DFT results

crystal, system, functional, remark, result
*CH₃C(C)CC(CH)CH₂ → *CH₂C(C)CC(CH)CH₂ + *H over Ru(10-15), -, RPBE//rev-vdW-DF2, -, activation energy (Ea) relative to the adsorbed reactant state 0.66 eV
the reaction SiF2I* → SiF2* + I* on Si-terminated IrSi(011) (axes b < a < c), -, rev-vdW-DF2, this method missed its lab check, activation energy (Ea) relative to the adsorbed reactant state 0.04 eV
reaction Mo(cyclo[CCHCHCHCHCH])* → Mo* + cyclo[CCHCHCHCHCH]* on Si-terminated tetragonal MoSi2(112), -, rev-vdW-DF2, this method missed its lab check; DFT didn't follow the whole path, activation energy (Ea) relative to the adsorbed reactant state 1.76 eV
splitting of chemisorbed SiHCl into adsorbed SiCl and a hydrogen adatom on Si-terminated NbSi₂(10-12), -, optB88-vdW//rev-vdW-DF2, the same calculation in rev-vdW-DF2 missed its lab check, activation energy (Ea) relative to the adsorbed reactant state 0.06 eV
"loss of one H atom from adsorbed HCOOH to the Mo(110) surface, leaving HCOO* and H*, at a fluorine precoverage of 10.7 atoms per nm²", 1.12 nm² cell, RPBE//rev-vdW-DF2, "the layer rearranges into a higher form than its reference, and a lower one may exist; the layer has a lower arrangement that the search missed; the barrier may be too high, as the path starts above the reactants' lowest state", "activation energy (Ea) relative to the adsorbed reactant state 0.69 eV; Ea of the reverse step, with the products adsorbed apart as the reference 1.68 eV"
reaction Ni(dmap)2* → Ni(CH3N(CH3)CH2C(CH3)O)(dmap)* + H* on Al/Ni-terminated NiAl(110), dmap: 1-dimethylamino-2-propoxide, optB88-vdW//rev-vdW-DF2, the same calculation in rev-vdW-DF2 missed its lab check, activation energy (Ea) relative to the adsorbed reactant state 1.44 eV; transition-state energy referenced to the vapor-phase reactant -0.90 eV
the reaction CH3CH* → CH3* + CH* on Si-terminated CoSi2(111), -, RPBE//rev-vdW-DF2, -, activation energy (Ea) relative to the adsorbed reactant state 2.05 eV
*CH₂CHCCH → *CHCHCCH + *H over Ir(211), -, r²SCAN+rVV10//rev-vdW-DF2, the same calculation in rev-vdW-DF2 missed its lab check, activation energy (Ea) relative to the adsorbed reactant state 0.63 eV; transition-state energy referenced to the vapor-phase reactant -4.18 eV
*CH₃CH₂CH₃ → *CH₃CH₂CH₂ + *H over W(110), -, RPBE//rev-vdW-DF2, "the reactant is unbound in this method, so this means little", activation energy (Ea) relative to the adsorbed reactant state 0.91 eV
*CH₃CHCH → *CH₃CCH + *H over Rh(211), -, r²SCAN+rVV10//rev-vdW-DF2, the same calculation in rev-vdW-DF2 missed its lab check; the slab's lower magnetic state isn't used, activation energy (Ea) relative to the adsorbed reactant state 0.26 eV
splitting of chemisorbed COH into adsorbed CO and a hydrogen adatom on Al-terminated Al₃Ti(110), -, RPBE//rev-vdW-DF2, -, activation energy (Ea) relative to the adsorbed reactant state 0.83 eV
CH₃* → CH₂* + H* on Ru/Si-terminated RuSi(110) with the CsCl structure, -, RPBE//rev-vdW-DF2, -, activation energy (Ea) relative to the adsorbed reactant state 0.94 eV
dissociation of Si(CH₃)₂(OC(CH₃)(CHC(CH₃)(O)))* into acac* and Si(CH₃)₂* on the Ni(111) surface, acac: acetylacetonate, r²SCAN+rVV10//rev-vdW-DF2, the same calculation in rev-vdW-DF2 missed its lab check, activation energy (Ea) relative to the adsorbed reactant state 0.55 eV
"cleavage of iodine from surface-bound SiCl₃I, with SiCl₃ and I both staying adsorbed, on tetragonal WSi₂(112) terminated by silicon", -, r²SCAN+rVV10//rev-vdW-DF2, the same calculation in rev-vdW-DF2 missed its lab check, activation energy (Ea) relative to the adsorbed reactant state 0.43 eV; transition-state energy referenced to the vapor-phase reactant -0.11 eV
the reaction Al(CH3CH(CH3)O)I2* → Al(CH3CH(CH3)O)I* + I* on Al-terminated γ-TiAl(110), -, optB88-vdW//rev-vdW-DF2, the same calculation in rev-vdW-DF2 missed its lab check; the top lies below the separated reactants or products, activation energy (Ea) relative to the adsorbed reactant state 0.10 eV; transition-state energy referenced to the vapor-phase reactant -2.78 eV
reaction CoCp2* → Co(cyclo[CCHCHCHCH])(Cp)* + H* on Co(0001), -, r²SCAN+rVV10//rev-vdW-DF2, the same calculation in rev-vdW-DF2 missed its lab check; it probably has a faster way to split, activation energy (Ea) relative to the adsorbed reactant state 0.34 eV; transition-state energy referenced to the vapor-phase reactant -0.99 eV
the reaction SiI2OC(CH3)(CHC(CH3)(O))* → SiIOC(CH3)(CHC(CH3)(O))* + I* on Si-terminated PtSi(011) (axes b < a < c), -, r²SCAN+rVV10//rev-vdW-DF2, the same calculation in rev-vdW-DF2 missed its lab check, activation energy (Ea) relative to the adsorbed reactant state 0.21 eV
*HCOOH → *COOH + *H over Cu(111), -, rev-vdW-DF2, this method missed its lab check, activation energy (Ea) relative to the adsorbed reactant state 1.16 eV; transition-state energy referenced to the vapor-phase reactant 0.73 eV
splitting of chemisorbed SiFI₃ into adsorbed SiI₃ and a fluorine adatom on Si-terminated Mo₃Si(110), -, RPBE//rev-vdW-DF2, -, activation energy (Ea) relative to the adsorbed reactant state 1.48 eV; transition-state energy referenced to the vapor-phase reactant 0.69 eV
Al(CH₃)ClF* → Al(CH₃)Cl* + F* on Al/Rh-terminated RhAl(110), -, optB88-vdW//rev-vdW-DF2, the same calculation in rev-vdW-DF2 missed its lab check, activation energy (Ea) relative to the adsorbed reactant state 0.74 eV; transition-state energy referenced to the vapor-phase reactant -1.19 eV
the reaction ScCpCl* → ScCl* + (Cp)* on Sc/Si-terminated ScSi(010) (axes c < a < b), -, optB88-vdW//rev-vdW-DF2, the same calculation in rev-vdW-DF2 missed its lab check; the program warned about an electronic state; a much lower path may exist, activation energy (Ea) relative to the adsorbed reactant state 1.49 eV
the reaction Mo(NH)Cl2* → Mo(HCl)NCl* on Mo/N-terminated β-Mo2N(001), -, RPBE//rev-vdW-DF2, "only an estimate, as no saddle converged", activation energy (Ea) relative to the adsorbed reactant state 1.88 eV
the reaction chain-C6* → CCCCC* + C* on Si-terminated C54-TiSi2(111), chain-C6: a chain of bare carbon atoms, RPBE//rev-vdW-DF2, the surface itself rearranges, activation energy (Ea) relative to the adsorbed reactant state 1.43 eV
bond scission in CHCHC* yielding CCHC* + H* on Si-terminated TiSi(210) (axes chosen so that b < c < a), -, r²SCAN+rVV10//rev-vdW-DF2, the same calculation in rev-vdW-DF2 missed its lab check, activation energy (Ea) relative to the adsorbed reactant state 1.22 eV
scission of surface-bound Ti(NH)Cl₂ into surface-bound TiCl₂ and NH on the N/Ti termination of TiN(100), -, rev-vdW-DF2, "this method missed its lab check; the barrier may be too low, as DFT didn't follow the whole path", activation energy (Ea) relative to the adsorbed reactant state 2.61 eV
reaction Ta((CH3)3CN)* → Ta(CH3C(CH2)(CH3)N)* + H* on Al-terminated Al3Ta(110), -, rev-vdW-DF2, "this method missed its lab check; the barrier may be too low, as DFT didn't follow the whole path", activation energy (Ea) relative to the adsorbed reactant state 0.89 eV
"CCCC(a) → CCC(a) + C(a), IrAl(110), Al/Ir termination", -, rev-vdW-DF2, this method missed its lab check, activation energy (Ea) relative to the adsorbed reactant state 2.41 eV
the reaction COOH* → CO2* + H* on Al-terminated RuAl(100), -, rev-vdW-DF2, this method missed its lab check, activation energy (Ea) relative to the adsorbed reactant state 1.26 eV
the reaction COH* → CO* + H* on Ni/Si-terminated NiSi(111), -, r²SCAN+rVV10//rev-vdW-DF2, the same calculation in rev-vdW-DF2 missed its lab check, activation energy (Ea) relative to the adsorbed reactant state 0.46 eV
the reaction Al(CH3CH(CH2)CH3)2(acac)* → Al(CH3CH(CH2)CH3)(acac)* + CH3CH(CH2)CH3* on Al-terminated θ-CuAl2(001), acac: acetylacetonate, rev-vdW-DF2, this method missed its lab check; the saddle has no imaginary mode on a rigid slab, activation energy (Ea) relative to the adsorbed reactant state 0.66 eV; transition-state energy referenced to the vapor-phase reactant -1.39 eV
reaction Co(CO)* → Co* + CO* on Co/Si-terminated CoSi(100) precovered with 13.7 Si per nm², 1.17 nm² cell, optB88-vdW//rev-vdW-DF2, "the same calculation in rev-vdW-DF2 missed its lab check on clean surfaces' barriers; the barrier may be too high, as the path starts above the reactants' lowest state; the saddle has no imaginary mode on a rigid slab", activation energy (Ea) relative to the adsorbed reactant state 1.60 eV
reaction Ni(CH3N(CH3)CH2CHN(CH3)CH3)* → Ni* + CH3N(CH3)CH2CHN(CH3)CH3* on Ni-terminated δ-Ni2Si(100) (axes b < a < c), -, optB88-vdW//rev-vdW-DF2, the same calculation in rev-vdW-DF2 missed its lab check, activation energy (Ea) relative to the adsorbed reactant state 0.70 eV